1. bromine-terminated silicon (100) in the 2×1 reconstruction (one Br at each end of every dimer), one impact of a neutral 25 eV Kr atom, incident along the normal, aimed at a point 0.1 Å from the highest Si atom, on a line that passes 0.77 Å from Br 2.1 Å above the top and 0.10 Å from Si at the top, slab at 0 K, at the moment of the greatest force on the projectile: r2SCAN molecular dynamics (remark: one trajectory, not a mean) force on the projectile 30.5 eV/Å, distance from the projectile to the nearest Br atom 1.85 Å, depth of the projectile (below the host's highest atom, negative above it) -3.45 Å, kinetic energy of the projectile 7.88 eV
2. dimerized Si₀.₅Ge₀.₅(100) (2×1) with one Cl adsorbed on every dimer atom, one impact of a neutral 35 eV Ar atom, incident along the normal, aimed at a point 0.1 Å from the highest Si atom, on a line that passes 0.64 Å from Cl 1.9 Å above the top and 0.10 Å from Si at the top, slab at 0 K, at the moment of the greatest force on the projectile: r2SCAN molecular dynamics (remark: one trajectory, not a mean) force on the projectile 39.1 eV/Å, distance from the projectile to the nearest Cl atom 1.56 Å, kinetic energy of the projectile 11.87 eV
3. (101) surface of α-cristobalite SiO₂ with a single-silanol density of 4.9 per nm², one impact of a neutral 25 eV Ar atom, incident along the normal, aimed at a point 0.1 Å from the highest Si atom, on a line that passes 0.87 Å from O at the top and 1.68 Å from H 0.1 Å above the top, slab at 0 K, at the moment of the greatest force on the projectile: r2SCAN molecular dynamics (remark: one trajectory, not a mean) force on the projectile 20.4 eV/Å, distance from the projectile to the nearest O atom 1.72 Å, depth of the projectile (below the host's highest atom, negative above it) -1.18 Å
4. hydroxylated α-Al2O3(0001), with 15.3 bridging OH per nm², one impact of a neutral 25 eV Ar atom, incident along the normal, on a line that passes 1.44 Å from H 0.8 Å above the top and 0.95 Å from O at the top, slab at 0 K, at the moment of the greatest force on the projectile: r2SCAN molecular dynamics (remark: one trajectory, not a mean) force on the projectile 18.3 eV/Å, distance from the projectile to the nearest O atom 1.76 Å, depth of the projectile (below the host's highest atom, negative above it) -1.16 Å